Crystal & Space group & Method & Enthalpy of formation [eV per atom] \\
\hline
HfTaPt$_{2}$Si$_{2}$ & Pmn2$_{1}$ & DFT-PBEsol & -1.0 \\